Calculations on ordered Ga₀.₂Al₀.₈Sb (I4̄m2, tetragonal) with DFT-r2SCAN yield an atomic volume of 29 A^3/atom.
With evGW0@r2SCAN, we obtain for Ba₃SrNb₂O₉ (P3̄m1, trigonal) (+3% uniaxial strain along [11-20]) a calculated direct band gap of 4.812 eV.
Calculations on Ga₂Te₅ (I4/m, tetragonal) (+0.75% uniaxial strain along [100]) with DFT (LDA) yield an atomic volume of 30 A^3/atom.
With MACE-MPA-0 (machine-learned potential), we obtain for Sc₆Cr₂InS₃ (C2/m, monoclinic) (remark: not the ground state) a formation energy per atom of -0.8 eV/atom.
With DFT-PBEsol, we obtain for MgSmZn (P6̄2m, hexagonal) an atomic volume of 24 A^3/atom.
With DFT-HSE06, we obtain for Ge4SnTe5 (Immm) (remark: doubtful: the gap is so narrow that the bands may be inverted) a directional harmonic mean hole mass ⟨1/mh*⟩⁻¹ of 0.029 m0.
Calculations on Pb3Sn3SeS5 (Cm) (+0.75% biaxial strain in the (100) plane) with r2SCANh yield a calculated direct band gap of 1.355 eV.
With vdW-DF2, we obtain for TiSi₂Se₆ (P3̄1m, trigonal) an atomic volume of 23 A^3/atom.
Calculations on CsVN₂ (Fd3̄m, cubic) with DFT-HSE06 yield an atomic volume of 18 A^3/atom.
Calculations on Zr₄SnPN₂ (P6̄m2, hexagonal) with DFT-HSE06 yield a B0 of 168 GPa.
Calculations on CdAl₂O₄ (Pnma, orthorhombic) with MGGAC yield an average electron effective mass of 0.36 m0.
With DFT-PBEsol, we obtain for Zr₂PdNi₃Al₂ (P3m1, trigonal) an electron-phonon resistivity at 300 K of 25 μΩ cm.
Calculations on CuInSiS4 (I-4) (-0.5% biaxial strain in the (001) plane) with DFT-r2SCAN yield a calculated VBM–CBM gap of 1.9 eV.
With N12-SX, we obtain for Cs₂K₂AuCl₃ (P4/mmm, tetragonal) an atomic volume of 40 A^3/atom.
With DFT-r2SCAN, we obtain for Sr₂NiCuSb₂ (P6̄m2, hexagonal) (+2.4% biaxial strain in the (0001) plane, other dimensions held) a mean nearest-neighbour (NN) spacing of 2.883 Å, a shortest bond length from Cu to its first coordination sphere of 2.605 Å and a longest Cu–X distance (X = first-shell neighbor) of 2.605 Å.
Calculations on Ge₃C (R3m, rhombohedral) (-2.25% uniaxial strain along [11-20], other dimensions held) with DFT-PBEsol yield a λ of 0.411 and a conduction-electron mean free path at 300 K of 6.428 nm.
With r2SCANh, we obtain for Ga₂PbBr₆ (R3, rhombohedral) (-4.5% biaxial strain in the (0001) plane, other dimensions held) a calculated direct band gap of 3.696 eV.
Calculations on AgZn₂I₅ (P1, triclinic) (at 4.5 GPa) with DFT-r2SCAN yield a min. optical phonon freq. at Γ (imag. as negative) of 31.24 cm⁻¹, a mean electronic dielectric constant ε∞ of 5.313 and a zero-frequency electronic refractive index (directional average) of 2.305.
With r2SCAN+D3(BJ), we obtain for Pt₃TeS₅ (Cm, monoclinic) an average distance from Pt to its 6 nearest neighbors of 2.443 Å.
With optB88-vdW, we obtain for CaPbS2 (C2/m) a calculated direct band gap of 2.032 eV.
Calculations on RbCaH₂F (P4/mmm, tetragonal) (+1.6% uniaxial strain along [100], other dimensions held) with DFT (LDA) yield a mean electronic dielectric constant ε∞ of 2.915 and a zero-frequency electronic refractive index (directional average) of 1.707.
Calculations on WMoRu5Cu (Amm2) (on the lattice of WMoRu5Ag) with DFT-r2SCAN yield an electron-phonon resistivity at 300 K of 36 μΩ cm.
With DFT-PBEsol, we obtain for MoRu₃Si₂ (P4/mmm, tetragonal) an atomic volume of 13 A^3/atom.
With HSE12s+SOC, we obtain for Nb2RuAl3 (P63/mmc) a mean density of states in a window of roughly ±0.4 eV centred on EF of 0.522 states/eV per atom.